First-principles data

With rev-vdW-DF2, we obtain for the reaction NH3* + I* → NH2* + HI* on Si-terminated Mo5Si3(110) a length of the breaking N-H bond in the transition state of 2.25 Å, a dTS(H-I), forming bond of 1.70 Å, an imaginary frequency of the transition state (magnitude, rigid slab) of 350 cm^-1, a total net Bader charge of the adsorbed species in the TS geometry of -0.66 e and a ZPE(TS) − ZPE(reactant state) of -0.19 eV.

Calculations on hydrogenation of the surface acac ligand to Hacac* by N2H4*, leaving NH2NH*, on Pt(111) (Hacac: acetylacetone (enol), acac: acetylacetonate) with rev-vdW-DF2 yield a length of the breaking N-H bond in the transition state of 1.25 Å, a dTS(O-H), forming bond of 1.25 Å, an imaginary frequency of the transition state (magnitude, rigid slab) of 941 cm^-1, a total net Bader charge of the adsorbed species in the TS geometry of -0.02 e and a ZPE(TS) − ZPE(reactant state) of -0.12 eV.